DFT (r2SCAN) run on V,N-codoped polar orthorhombic ZrO₂ (Pca2₁) with V on 3.12% of cation sites and N on 1.56% of anion sites, σ = 0, one Zr₃₁VO₆₃N SQS supercell, coherent polarization reversal with polar/spacer layer exchange (remark: the same calculation in r2SCAN+rVV10 missed its lab check; real films switch at far lower fields) finished: forward intrinsic coercive field (maximum-slope estimate from the switching path) = 9.3 MV/cm, intrinsic coercive field from the maximum slope of the switching path, backward = 7.3 MV/cm
DFT (r2SCAN) run on amorphous In-Zn oxide (In:Zn = 2:1), In atom (bonded to 5 O; to 6 O without the defect; 3.81 Å from the defect) at an O vacancy holding one H (charge +1; as H on metal; the missing O was bonded to 2 In and 2 Zn; nearest metals Zn at 1.8 Å, Zn at 2.0 Å, In at 2.1 Å, In at 3.0 Å and In at 3.7 Å) (remark: not checked against measurements; a learned potential made the glass; includes a lasting rearrangement of the glass; without the cell's charged background, about 0.2 eV higher per unit of positive charge; with the core hole its sign may differ) finished: initial-state indium 1s core-electron binding energy minus its mean value in the film without defects = -0.07 eV, initial-state In 1s core-level binding energy shift relative to the same atom in the defect-free structure = 0.21 eV